DFT results

| formula | case | method | remark | result |
|---|---|---|---|---|
| gas-phase dissociative ionization e⁻ + SiH2(NHtBu) → SiH(NHtBu) + H⁺ + 2 e⁻ | - | CCSD(T)//ωB97X-D3(BJ) | not checked against measurements | reaction threshold energy from thermochemistry at 0 K 15.70 eV |
| reaction TaNF3* → TaNF2* + F* on ε-TaN(10-11) | - | non-spin-polarized r²SCAN+rVV10//rev-vdW-DF2 in VASP | the same calculation in rev-vdW-DF2 missed its lab check; these minima needn't be the lowest | ΔE‡_fwd relative to the local minimum adjoining the TS on the reactant side 0.604 eV; activation energy for the back reaction from the local minimum just after the saddle point 0.383 eV |
| zinc-blende-type Zn0.67Mg0.33O alloyed with Ga, with cation-site fractions of 12.5% Ga and 6.25% compensating vacancies | stress-free, one quasi-random Zn23Mg16Ga6O48 cell | LDA | the same calculation in HSE06 missed its lab check | calculated band gap (counting any defect levels) 1.17 eV |
| As_2O≡Ga• centre near the interface of Al2O3 on Ga-terminated GaAs(001) | 0.8 Å into the GaAs from interface 1, the upper cation-terminated (001) face of GaAs against Al2O3, total charge 0, reaction: Ga-H + H′2 → Ga-H′ + HH′ | r²SCAN | one path at one site in one model; the start was held apart, and is no minimum; not checked against measurements | EIS − [E(neutral passivated site) + E(H2, gas)] 1.67 eV |
| a-Al2O3 (7.2 OH/nm²) | band of the O-H stretch of hydrogen-bonded OH bonded to three Al (one mode per cell), 1.1 nm² cell | PBEsol | not checked against measurements; one small patch, and a learned potential made the glass; rough, from few k-points | in-plane infrared intensity Ix + Iy per cell 4600 km/mol |
| cubic GaAs | arsenic-site vacancy (V_As), charge +2, spin 1/2, about C3v symmetry, nucleus: Ga with 4 As at 2.45 to 2.48 Å, 3.82 Å from the atom with the most spin, mean of 3 alike | HSE06 | this charge is never the stable one; the isotropic part lacks core polarization | ⁶⁹Ga A-tensor eigenvalue of least magnitude 17.0 MHz; middle principal value of A(⁶⁹Ga) by magnitude 17.4 MHz; ⁶⁹Ga principal hyperfine coupling constant (largest in magnitude) 22.1 MHz |
| gas-phase reaction Mo2O2Cl8 → 2 MoOCl4 | - | r²SCAN-D4//PBE0-D3(BJ) | not checked against measurements | heat of dissociation at 298 K 31.9 kJ mol⁻¹ |
| gas-phase dissociative electron attachment e⁻ + NHiPr → iPr + NH⁻ | parent molecule: isopropylaminyl radical | PBE0-D3(BJ)//ωB97X-D3(BJ) | not checked against measurements | reaction threshold energy from thermochemistry at 0 K 3.03 eV |